DFT results

thermal ALD of iridium films on the Ir(111) substrate from the amidinate [Ir(Me-amd)(CO)$_2$] with consecutive HI and H$_2$ steps, doses: 10 Pa for 2 s then 100 Pa for 10 s then 100 Pa for 10 s, with 5 s purges, Me-amd: N,N'-dimethylacetamidinate
functional: a mean-field microkinetic model on optB88-vdW//rev-vdW-DF2 (worse than guessing on published processes)
remark: this model missed its lab check; the model has no sink for the precursor's carbon, so any that stays limits growth; self-limited growth, with solid C favoured
net GPC (Ir, 200 °C): 2.0 atoms/nm²